First-principles data

HfTaSe₄ [P2/m, #10] by r2SCAN+D4 → mean atomic volume 23.9 Å^3/atom
CuAl₂PN₄ [I4̄2m, #121] by r2SCAN → mean atomic volume 10.0 Å^3/atom
NaCu₅ [P6/mmm, #191] by r2SCAN → mean atomic volume 14.2 Å^3/atom
In₂Ge₂S₅ [P3̄m1, #164] by r2SCAN+rVV10 → mean atomic volume 21.2 Å^3/atom
K2CaF4 [I4/mmm] by r2SCAN → mean atomic volume 18.4 Å^3/atom
Hf₂V₄Al₃C₃ [C2/c, #15] by r2SCAN → mean atomic volume 13.0 Å^3/atom
KPb4(AsO4)3 [P63] by r2SCAN+rVV10 → mean atomic volume 16.1 Å^3/atom
Mo4Be3B5 [P63/mmc] by LDA → mean atomic volume 8.8 Å^3/atom